- Mg2 Si2 Y1 in No. 123, neutral Mg monovacancy (VMg) (site 2 of 2), 30-atom supercell, referenced to the pure elements: LDA (remark: doubtful: it includes the strain energy of another functional's geometry) defect formation energy 1.0 eV
- As2 Ba1 La1 Pd2 in No. 164, neutral La monovacancy (VLa), 24-atom supercell, referenced to the pure elements: PBEsol defect formation energy 5.6 eV